{"formula": "monoclinic Na3CrH6", "sg": "#12", "case": "under biaxial strain of -0.5% in the (001) plane", "xc": "SevenNet-l3i5 (machine-learned potential)", "V/N [A^3/atom]": 11.5}
{"formula": "monoclinic Pb4Se3Te", "sg": "#8", "xc": "GFN1-xTB (tight binding)", "remark": "doubtful: the cells may differ in a second way, such as a distortion that only some of them made, so their differences needn't come from the stated change", "V/N [A^3/atom]": 27.8}